Fe$_3$YSr$_2$O$_9$ [P$\bar{3}$m1, #164] by TM -> magnetic moment 0.66 μB per atom
CuCoIrW [F$\bar{4}$3m, #216], at 4 GPa by DFT (PBEsol) -> magnetic moment 0.26 μB per atom
MnC4N6 [P42/mnm] by DFT (PBEsol) (remark: not the ground state) -> magnetic moment 0.45 μB per atom
ZnFeMnMo [F$\bar{4}$3m, #216], -4.5% biaxial strain in the (001) plane by DFT-LDA -> magnetic moment 0.18 μB per atom
TaNb2MoCo8 [P3m1] by rev-vdW-DF2 -> magnetic moment 0.12 μB per atom
Co4RuNi [P-6m2] by DFT-LDA -> magnetic moment 1.00 μB per atom
PuRu [Pm-3m], +2.4% uniaxial strain along [110] by AM05 (remark: doubtful) -> magnetic moment 2.13 μB per atom
Ta5VPt2 [P-4m2], spins alternating (110) planes by TM -> magnetic moment 0.00 μB per atom
VZnO$_3$ [R$\bar{3}$, #148] by r2SCAN meta-GGA -> magnetic moment 0.20 μB per atom
Ir2CoAl3 [P4/mmm] by LAK -> magnetic moment 0.08 μB per atom
NiVBaAs$_2$ [I$\bar{4}$m2, #119], spins parallel by SOGGA -> magnetic moment 0.20 μB per atom
CuNiPtFe [I$\bar{4}$m2, #119] by vdW-DF2 -> magnetic moment 0.97 μB per atom
AlFe$_4$Co$_8$Si$_3$ [Pm$\bar{3}$m, #221] by DFT (PBEsol) -> magnetic moment 1.30 μB per atom
TiCoNi2Ge2 [P4mm], on the lattice of TiPdNi2Ge2 by r2SCAN meta-GGA (remark: doubtful: two programs disagree under PBEsol) -> magnetic moment 0.56 μB per atom
GaNi$_6$Mn [P$\bar{6}$m2, #187] by HISS -> magnetic moment 1.06 μB per atom
Pd$_9$CoFe$_2$ [P4/mmm, #123], +2.25% shear strain between [001] and [100] by DFT (PBEsol) -> magnetic moment 0.98 μB per atom
Cr$_2$Sc$_2$Ba$_3$As$_2$O$_5$ [I4/mmm, #139], -1% biaxial strain in the (100) plane by DFT (PBEsol) -> magnetic moment 0.00 μB per atom
AlCo$_4$Mn$_2$Ge [P4/mmm, #123], +3% uniaxial strain along [001] by r2SCAN+SOC -> magnetic moment 1.15 μB per atom
ReSn3S6Se2 [Pm, no. 6] by DFT-LDA -> magnetic moment 0.04 μB per atom
Fe$_2$YGe$_2$ [I4/mmm, #139], +2.25% biaxial strain in the (001) plane by MVS -> magnetic moment 0.96 μB per atom
BiFeO3 [R3m] by optB88-vdW -> magnetic moment 0.88 μB per atom [lab value: BiFeO3 (perovskite): saturation moment per atom 0.01 μB (in a saturating field, 5 K, weak ferromagnetism of canted antiferromagnet, epitaxial film, SQUID magnetometry)]
U<sub>3</sub>RuRh<sub>2</sub>Sn<sub>3</sub> [P-6], +1.5% biaxial strain in the (0001) plane, other dimensions held by optB88-vdW -> magnetic moment 0.62 μB per atom
Mo3CrN4 [R-3m] by DFT-LDA (remark: doubtful) -> magnetic moment 0.30 μB per atom
RuPrBa$_2$O$_6$ [P4/mmm, #123], +4.5% uniaxial strain along [100] by PBEsol+SOC (remark: doubtful: the run may have ended in a false, metastable or unconverged electronic or spin state) -> magnetic moment 0.14 μB per atom
MnPtNi2N [P4/mmm], spins up-up-down by N12 -> magnetic moment 0.25 μB per atom
CuFeAg$_2$Sb$_2$O$_8$ [P$\bar{4}$, #81] by AM05 -> magnetic moment 0.35 μB per atom
V$_2$OF$_5$ [C2, #5] by r2SCAN meta-GGA -> magnetic moment 0.38 μB per atom
Fe$_5$Mn$_2$Ti [I4/mmm, #139], at 5 GPa by r2SCAN meta-GGA (remark: doubtful: it relaxed to a cell whose proportions differ from the given one's by over 8%) -> magnetic moment 2.31 μB per atom
CaWMnP2 (calcium tungsten manganese phosphide) [I-4m2], uniaxially strained by -2% along [100] by r2SCAN meta-GGA -> magnetic moment 0.60 μB per atom
Cu$_3$Ti$_2$ [I4/mmm, #139], +2.25% shear strain between [001] and [100] by DFT (PBEsol) -> magnetic moment 0.15 μB per atom
Fe$_2$PdTe$_4$ [C2/m, #12], spins up-down-up-down by AM05 -> magnetic moment 0.00 μB per atom
FeMo$_5$ [C2/m, #12] by MS0 -> magnetic moment 0.38 μB per atom